Calculated properties

* bare Cu(111), reaction RuO4 → RuO3* + O* at a full inhibitor layer of aniline (bound by aniline → C6H6N* + ½ H2; 5.4 per nm²), 1.48 nm² cell, gas at 10 Pa: transition-state theory on rev-vdW-DF2//r²SCAN+rVV10 (remark: not checked against measurements; from a constrained structure, not a true saddle; the final products' energy is unknown; the top may be a constrained point on the way into the layer; with estimated vibrations) common logarithm of the net per-site reaction rate in s⁻¹ at 150 °C, competition from other reactions ignored -39.6, common logarithm of the net per-site reaction rate in s⁻¹ at 250 °C, competition from other reactions ignored -31.9, common logarithm of the net per-site reaction rate in s⁻¹ at 350 °C, competition from other reactions ignored -26.7
* AlEt3 adsorbed on amorphous SiO2 with 4.1 OH per nm², coverage 0.69 per nm², reacted: split into AlC4H10 (on O) and C2H5 (on Si), 1 Al-C bond opened: r²SCAN+rVV10 (remark: this method missed its lab check; one small patch, and a learned potential made the glass; counts from the monomer, though the vapour can be largely dimers; the surface is metastable, as it has a lower form; other products may be lower) reaction energy for chemisorption from the gas, with reaction at the surface (negative = exothermic) -1.88 eV
* gaseous Nb(NtBu)(NEt2)3, name: (tert-butylimido)tris(diethylamido)niobium (TBTDEN): binary-encounter-Bethe (BEB) theory on Hartree-Fock orbitals with an ωB97M-V threshold (remark: not checked against measurements; Hartree-Fock's electronic state may differ from DFT's) total electron-impact ionization cross section at 8 eV 0.186 Å², total electron-impact ionization cross section at 10 eV 0.869 Å², total electron-impact ionization cross section at 12 eV 2.29 Å², total electron-impact ionization cross section at 15 eV 6.54 Å², total electron-impact ionization cross section at 20 eV 18.3 Å², total electron-impact ionization cross section at 30 eV 36.3 Å²
* zinc-blende SiGe in F-43m, vacancy of Ge, an ordered alloy, net spin 1 μB at charge -1 and 2 μB at charge -2: r²SCAN (remark: the same atoms are lower as another defect; the spin is unsure; the carrier changes its orbital on the way; such barriers missed their lab check, and real ones can be far lower) classical e⁻ capture barrier (CCD curve crossing, q_initial = -1) 0.00 eV, ΔEb for e⁻ capture (Marcus), initial charge state -1 0.01 eV, non-radiative hole-capture barrier by Marcus theory, starting from charge state -2 0.56 eV
* gas-phase dissociative electron attachment e⁻ + SiHMe2Cl → SiMe2Cl + H⁻: B2GP-PLYP-D3(BJ)//ωB97X-D3(BJ) (remark: not checked against measurements) minimum energy thermochemically required for the reaction at 0 K 3.37 eV
* HfZrO4 in Pc, Pt migration by the interstitial mechanism, an ordered alloy, path: the lowest for long-range travel along one line, charge +2: r²SCAN (remark: not checked against measurements) migration energy barrier 2.21 eV
* amorphous In-Ga-Zn oxide (In:Ga:Zn = 1:1:4), O atom (bonded to 1 In and 3 Zn; 3.30 Å from the defect) at an O vacancy holding one H (charge +1; as H on metal; the missing O was bonded to 4 Zn; nearest metals Zn at 2.1 Å, Zn at 2.3 Å, Zn at 2.4 Å, Zn at 2.6 Å and Zn at 3.3 Å): r²SCAN (remark: not checked against measurements; a learned potential made the glass; includes a lasting rearrangement of the glass; without the cell's charged background, about 0.2 eV higher per unit of positive charge; with the core hole its sign may differ) initial-state O 1s core-level binding energy shift relative to the O average in the defect-free film 0.06 eV, initial-state O 1s core-level shift (CLS) from the same atom's binding energy in the pristine structure 0.20 eV
* gaseous TaH2Cl⁻, quartet, anion of: chlorodihydridotantalum: ωB97M-V//ωB97X-D3(BJ) (remark: a ground state's spin is unsure) electronic energy difference E(doublet) − E(quartet) 0.11 eV
* the reaction Co(tmeda)Cl* → CoCl* + tmeda* on Co/Si-terminated CoSi(100) precovered with 15.4 Si per nm², 1.56 nm² cell, tmeda: tetramethylethylenediamine: optB88-vdW//rev-vdW-DF2 (remark: this method puts whole depositions too far uphill; the surface itself rearranges; an adsorbed state may be short-lived; the layer rearranges into a higher form than its reference, and a lower one may exist; the layer is metastable) ΔE_rxn (species adsorbed separately) -0.06 eV
* an adlayer of atomic Br on N/Ti-terminated TiN(100), 1.07 nm² cell: optB88-vdW//rev-vdW-DF2 (remark: not checked against measurements) average formation energy per adsorbate with respect to Br₂ gas, 0.9 adsorbates/nm² -2.34 eV, average formation energy per adsorbate with respect to Br₂ gas, 1.9 adsorbates/nm² -2.25 eV, average formation energy per adsorbate with respect to Br₂ gas, 2.8 adsorbates/nm² -2.18 eV, average formation energy per adsorbate with respect to Br₂ gas, 3.7 adsorbates/nm² -2.14 eV, average formation energy per adsorbate with respect to Br₂ gas, 5.6 adsorbates/nm² -2.03 eV, average formation energy per adsorbate with respect to Br₂ gas, 6.5 adsorbates/nm² -1.95 eV
* a-InZnO (In:Zn = 2:1), O atom (bonded to 4 In; 3.04 Å from the defect) at interstitial H (charge -1; as a hydroxyl; nearest metals In at 2.3 Å, Zn at 2.3 Å, In at 2.4 Å, In at 2.5 Å and In at 2.9 Å): r²SCAN (remark: not checked against measurements; a learned potential made the glass; it may ionize in a larger cell; metals trap two of the electrons, and in HSE06 such forms are almost never as stable as charge +1; includes a lasting rearrangement of the glass; without the cell's charged background, about 0.2 eV higher per unit of positive charge; with the core hole its sign may differ) initial-state O 1s core-level binding energy shift relative to the O average in the defect-free film -0.59 eV, initial-state O 1s core-level shift (CLS) from the same atom's binding energy in the pristine structure -0.11 eV
* lanthanum–aluminum co-doped tetragonal ZrO₂ (P42/nmc), on 6.25% and 6.25% of cation sites respectively, with 3.12% of O sites vacant as compensation, relaxed lattice parameters and positions (zero stress), one Zr₂₈La₂Al₂O₆₂ SQS, no configurational averaging: r²SCAN+rVV10 (remark: not checked against measurements; the tetragonal cell is distorted, and is tetragonal only on average) orientationally averaged ε∞ 4.93
* pair of neutral Br and Tc atoms in vacuum, lowest-lying electronic state obtained: scalar-relativistic r²SCAN E(HOMO) at a distance of 0.3 Å -4.50 eV, E(HOMO) at a distance of 0.35 Å -4.75 eV, E(HOMO) at a distance of 0.4 Å -5.25 eV, E(HOMO) at a distance of 0.45 Å -5.72 eV, E(HOMO) at a distance of 0.5 Å -4.43 eV, E(HOMO) at a distance of 0.6 Å -4.71 eV
* the aqueous cleavage of the Si-O bond of SiH2(OSiH3)-OSiH3 (a cluster model of hydrogen silsesquioxane) by acid hydrolysis with H3O⁺, 3 further explicit waters, etchant at 1 mol/L, associative path: PBE0-D3(BJ)/SMD//B3LYP-D4 (remark: this method missed its lab check; the change with temperature is unreliable; probably too high, as the hydronium must stay beside the bond) decadic logarithm of the Eyring–Polanyi rate per bond in s⁻¹ at 80 °C with etchant at 1 mol dm⁻³ -0.5, decadic logarithm of the Eyring–Polanyi rate per bond in s⁻¹ at 160 °C with etchant at 1 mol dm⁻³ 0.2
* monoclinic Ga₂O₃, complex of the H interstitial and a Mg substitutional on Ga, q = 0, 6-fold coordinated Ga site, host Ga–O bond lengths 1.94–2.07 Å: r²SCAN net atomic charge from Bader analysis for one O atom 0.9 Å from the center of the defect -1.34 e, net atomic charge from Bader analysis for one O atom 2.1 Å from the center of the defect -1.35 e, net atomic charge from Bader analysis for one O atom 2.4 Å from the center of the defect -1.34 e, net atomic charge from Bader analysis for one Ga atom 2.4 Å from the center of the defect 2.00 e, net atomic charge from Bader analysis for one O atom 2.6 Å from the center of the defect -1.35 e, net atomic charge from Bader analysis for one Ga atom 2.6 Å from the center of the defect 1.91 e
* amorphous oxide with a metal composition of In:Ga:Zn = 3:1:2, O atom (bonded to 3 In and 1 Zn; 3.77 Å from the defect) at an O vacancy (charge +2; the missing O was bonded to 4 In; nearest metals In at 2.0 Å, In at 2.3 Å, In at 2.4 Å, In at 2.4 Å and Ga at 3.3 Å): HSE06 on r²SCAN geometries (remark: such values missed their lab check; a learned potential made the glass; includes a lasting rearrangement of the glass) ¹⁷O quadrupole coupling C_Q (eQV_zz/h) -2.46 MHz
* CH₃N(CH₂)CH₃ adsorbed on the Ni (111) facet: rev-vdW-DF2 shortest C-Ni distance (adsorbate C, surface Ni) 2.09 Å, shortest N-Ni distance (adsorbate N, surface Ni) 2.00 Å, longest intra-adsorbate C-N bond length 1.48 Å
* melt-quenched amorphous InGaZnO₄ (quench rate 270 K/ps), O atom (bonded to 1 In, 1 Ga and 2 Zn; 3.79 Å from the defect) at an O vacancy holding two H (charge 0; as two H on metals; the missing O was bonded to 2 In and 2 Zn; nearest metals Zn at 1.8 Å, Zn at 2.0 Å, In at 2.2 Å, Ga at 3.4 Å and Ga at 3.5 Å): HSE06 on r²SCAN geometries (remark: such values missed their lab check; a learned potential made the glass; includes a lasting rearrangement of the glass) ¹⁷O quadrupole coupling C_Q (eQV_zz/h) 1.13 MHz
* gas-phase electron-impact dissociative ionization Te(SiH₃)₂ + e⁻ → SiH₃⁺ + Te(SiH₃) + 2e⁻: r²SCAN-D4//ωB97X-D3(BJ) (remark: not checked against measurements) minimum energy thermochemically required for the reaction at 0 K 10.89 eV
* polar orthorhombic (Pca21) HfO₂ with In on 3.12% of the cation sites and Nb on 3.12% of the cation sites, relaxed lattice parameters and positions (zero stress), one Hf₃₀InNbO₆₄ SQS, no configurational averaging: r²SCAN+rVV10 (remark: not checked against measurements) orientationally averaged ε∞ 4.79
* Ge cluster model GeH(GeH₃)F-GeH₃ undergoing Ge-Ge oxidation by HO₂⁻ in water, 3 extra explicit H2O, [etchant] = 1 M, multistep oxidation pathway: ωB97M-V/SMD//B3LYP-D4 (remark: this method missed its lab check; no saddle was found, so a constrained structure stands in for it) electronic energy of the first saddle point (Ge–O bond formation) measured from the separated reactants -31.4 kJ mol⁻¹
* the gas-phase ion-pair formation e⁻ + C(OH) → C⁺ + OH⁻ + e⁻: r²SCAN-D4//ωB97X-D3(BJ) (remark: not checked against measurements) minimum energy thermochemically required for the reaction at 0 K 15.61 eV
* amorphous form of In₂O₃, O atom (bonded to 4 In; 2.59 Å from the defect) at interstitial H (charge -1; as H on metal; nearest metals In at 1.9 Å, In at 2.0 Å, In at 2.9 Å, In at 3.0 Å and In at 3.2 Å): r²SCAN (remark: not checked against measurements; a learned potential made the glass; usually not the lowest form at this charge; without the cell's charged background, about 0.2 eV higher per unit of positive charge; with the core hole its sign may differ) initial-state O 1s core-level binding energy shift relative to the O average in the defect-free film 0.08 eV, initial-state O 1s core-level shift (CLS) from the same atom's binding energy in the pristine structure -0.25 eV
* CHCC adsorbed on Co/Si-terminated CoSi2(110): rev-vdW-DF2 shortest C-Si distance (adsorbate C, surface Si) 1.89 Å, shortest C-Co distance (adsorbate C, surface Co) 1.97 Å, r_max(C–C), adsorbate-internal bonds 1.37 Å, C–H bond length in the adsorbate 1.10 Å
* interstitial H at the coincidence interface of Si-terminated CoSi2(111) with Ta-terminated WC-type TaN(0001), one solute atom per 0.86 nm², matched at 7:12 surface cells, rotated by 10.9°, TaN strained by -2.2% and -2.2%: RPBE (remark: the same calculation in r2SCAN missed its lab check; an idealized interface, with no sites tried inside the TaN; the conductor would break within itself first) Rice-Wang strengthening energy per solute atom (positive = strengthening, negative = embrittling), solute remaining on the TaN surface -0.96 eV
* aqueous-phase conversion of [Co(C₃H₃O₄)(H₂O)₅]⁺ to [Co(C₃H₂O₄)(H₂O)₄] with release of H₂O and H⁺, ligand, in any protonation state: malonate: r²SCAN-D4/SMD//B3LYP-D4 with 12 explicit outer waters (remark: the same calculation in ωB97M-V/SMD missed its lab check; the method's mean absolute error on like measurements is 2.6 log units) ionisation constant pKa at 25 °C -1.2
* zinc-blende GaAs in F-43m, B on Ga's site next to interstitial H, in its lowest form at each charge: DD-r²SCAN charge-state transition level (+1/0) referenced to the VBM 0.33 eV, pressure coefficient of ε(+1/0) − EV 12 meV/GPa, ∂(E_CBM − ε(+1/0))/∂P 101 meV/GPa
* polar orthorhombic (Pca21) HfO₂ with Ba on 3.12% of the cation sites and compensating vacancies on 1.56% of the O sites, in-plane cell vectors of the polar phase's (001) plane scaled by -2% biaxial strain, own orientation of lowest energy, one special quasi-random Hf₃₁BaO₆₃ cell: HSE06 on r²SCAN+rVV10 geometries (remark: not checked against measurements) ΔE relative to the polar Pca2_1 film -33.5 meV per formula unit
* gas-phase reaction SiI3N(CH3)2 → SiI3NCH3 + CH3: PBE0-D3(BJ) (remark: not checked against measurements; a structure keeps a stray imaginary mode) enthalpy change for the reaction at 298 K 347.2 kJ mol⁻¹, ΔS_reaction (T = 298 K, P = 1 bar) 179 J/(mol K)
* hexagonal GaN, complex of the F interstitial and an O substitutional on N, charge +1, spin 1/2, about C1 symmetry, nucleus: Ga with 4 N at 1.94 Å, 1.94 Å from the atom with the most spin: DD-PBE0 on HSE06 geometries (remark: this charge is never the stable one) ⁶⁹Ga nuclear quadrupole coupling eQV_zz/h 15.2 MHz, Voronoi atomic spin population ρ -0.006 electrons
* δ-ZnCl₂ (100) slab, reaction Zn(HCOO)* + Cl* → Zn vacancy + ZnCl(HCOO)(g) at a top Zn atom (originally bonded to 4 Cl), simulation cell with a 1.82 nm² cross-section parallel to the surface: ωB97M-V//r²SCAN+rVV10 (remark: not checked against measurements) desorption energy of the etching product 2.80 eV
* gas-phase reaction GaMe2(OEt) → GaMe(OEt) + Me: CCSD(T)//PBE0-D3(BJ) (remark: not checked against measurements) DH_298 (bond dissociation enthalpy) 317.1 kJ mol⁻¹